Calculated properties

tetragonal GeNiPt (I-4m2, no. 119), Zn_Ni defect, 20% Zn substitution by DFT (PBEsol) -> average DOS within approximately ±0.4 eV of the Fermi level 0.381 states/eV per atom
cubic Fe3Pd (Fm-3m, no. 225), (110) surface, 6.2 Å thin film by DFT (PBE) -> average DOS within approximately ±0.2 eV of the Fermi level 0.977 states/eV per atom, spin polarisation in the vicinity of the Fermi level -62.70 %, largest single-site spin moment (m_max) 3.026 μ_B
trigonal Ge5Si6Sn (P3m1, no. 156), neutral V_Si defect (site 2 of 6), supercell size: 36 atoms, reference: pure elements by DFT (PBE) (remark: doubtful) -> formation energy E_f 0.16 eV
alpha-cristobalite silica (P41212, no. 92), (100) surface, 10.1 Å thin film by DFT (PBEsol) -> ionization potential 7.08 eV; vs measured: SiO2 (amorphous): ionisation energy 9.4 eV
Ga6S2SeTe3, 2D slab by hybrid DFT (HSE06) (remark: doubtful) -> EA 3.49 eV
cubic Al4CuO8Zn (F-43m, no. 216) by SevenNet-0 (machine-learned potential) -> B_0 183 GPa
Na2CuO2 (Immm), (010) surface, 6.8 Å film by DFT (PBE) (remark: doubtful) -> average DOS within approximately ±0.2 eV of the Fermi level 0.288 states/eV per atom, spin polarisation in the vicinity of the Fermi level -6.77 %
monoclinic ordered Zr0.5Ti0.5Si0.5Ge0.5 (Pm, no. 6) by DFT (r2SCAN) -> average DOS within approximately ±0.4 eV of the Fermi level 0.384 states/eV per atom